DFT results

With DFT (PBE), we obtain for ZrHf₂O₆ (I4/mmm) (remark: doubtful: it includes the strain energy of another functional's geometry) an E_form of -3.4 eV/atom.

When unstrained TiO2 (rutile, P42/mnm) is measured, the smallest direct gap is 3.2 eV. With DFT (PBEsol), we obtain for rutile TiO₂ (P4₂/mnm) (+2.4% biaxial strain in the (110) plane) a calculated min. direct gap of 1.765 eV.

With DFT-LDA, we obtain for PbSi₃C₂Ge₂ (P3m1) an atomic volume of 16 Å^3/atom.

With GW (G0W0@PBE), we obtain for Si2GeO6 (C2) (+2.4% biaxial strain in the (001) plane) a calculated min. direct gap of 8.144 eV.

In experiments on unstrained NaCl (NaCl structure, Fm-3m), the band gap is 8.5 eV (approximate value). With GLLB-SC, we obtain for rock-salt NaCl (Fm-3m) (-1.5% uniaxial strain along [111]) a calculated energy gap of 9.5 eV.

Calculations on Co₂PSb (P-6m2) with DFT (PBEsol) yield an atomic volume of 14 Å^3/atom.

Calculations on SnCSi₂O₈ (C2) (-2.25% biaxial strain in the (001) plane) with DFT (PBE) yield an average electron effective mass of 0.66 m0.

In the lab, InN (wurtzite, P63mc) shows a density of 6810 kg/m³ (300 K). With DFT (PBE), we obtain for rock salt InN an a-axis lattice constant of 4.708 Å, a volumetric mass density of 8.198 g/cm3, an average nearest-neighbour interatomic distance of 2.354 Å, a shortest N–neighbor distance in the first coordination shell of 2.354 Å and a longest center-to-vertex distance in the N coordination polyhedron of 2.354 Å.

With PW91, we obtain for Al₃ZnTiZr₃ (Pm) (remark: doubtful) a density of states at the Fermi level of 0.856 states/eV per atom.

With DFT (PBEsol), we obtain for CoPdOS (R3m) an a-axis lattice constant of 3.016 Å, a cell parameter along the c axis of 19.07 Å, a volumetric mass density of 7.076 g/cm3, an average nearest-neighbour interatomic distance of 2.016 Å, a shortest O–neighbor distance in the first coordination shell of 1.979 Å and a longest center-to-vertex distance in the O coordination polyhedron of 2.003 Å.

Calculations on Nb₂TaHfN₄ (C2/m) (+1% uniaxial strain along [100]) with DFT (PBE) yield a longest center-to-vertex distance in the N coordination polyhedron of 2.382 Å and an average transverse strain of -0.335 %.

Calculations on NiAs-type BiPt with DFT (PBEsol) yield an average DOS within approximately ±0.2 eV of the Fermi level of 0.463 states/eV per atom and a Fermi velocity averaged over the Fermi surface of 8.979 10⁵ m/s.

Calculations on Hf₂CsP₂ (I4/mmm) with DFT (PBE) yield an atomic volume of 30 Å^3/atom.

Calculations on Cr₂O₃ (R-3c) (+1% biaxial strain in the (11-20) plane, other dimensions held) with DFT (PBEsol) yield a net magnetization of 0.0 Bohr magnetons per atom.

Experiment gives ZnS (phase not stated) a formation enthalpy of -206 kJ/mol (298 K). Calculations on 4H-ZnS (started as P63mc (form 2)) with PET-OMat-S (machine-learned potential) yield an E_form of -0.8 eV/atom.

With LAK, we obtain for a sheet of MoS2 (remark: doubtful: the differences between the cells may be largely numerical noise or rounding; without LO-TO splitting) an ω_max(Γ) of 461 cm⁻¹.

Calculations on Fe3Co2Mn (P-3m1) (+1.5% biaxial strain in the (0001) plane) with DFT (PBE) yield a net magnetization of 2.1 Bohr magnetons per atom.

With optB86b-vdW, we obtain for B2 CoAl an atomic volume of 11 Å^3/atom.

With PET-OMat-S (machine-learned potential), we obtain for Ir₃TaLi₄O₈ (R-3m) an atomic volume of 10 Å^3/atom.

With PET-MAD-S 1.6 (machine-learned potential), we obtain for Co₃IrRu₂Ta₂ (C2/m) (+0.75% biaxial strain in the (001) plane) an E_strain of 2.549 meV per atom and a mean in-plane normal stress in the tension-positive convention of 3.999 GPa.

With DFT-LDA, we obtain for CuSbBr4 (P2/m) a G_VRH of 10.28 GPa, an E_VRH of 28.10 GPa, a ν_H of 0.367, a speed of sound (longitudinal, polycrystalline) of 3.030 km/s and a polycrystalline shear wave velocity of 1.389 km/s.

Calculations on Nb₅Zr (P2/m) (+1.5% uniaxial strain along [010]) with DFT (PBEsol) yield an average DOS within approximately ±0.2 eV of the Fermi level of 1.513 states/eV per atom.

Calculations on In₂MgSiO₆ (I4/m) with r2SCAN meta-GGA (remark: doubtful) yield a direction-averaged hole mass m_h (harmonic mean) of 2.283 m0.

With DFT (PBEsol), we obtain for AlGaAsP (Cm) (+3% uniaxial strain along [100]) an average electron effective mass of 0.36 m0.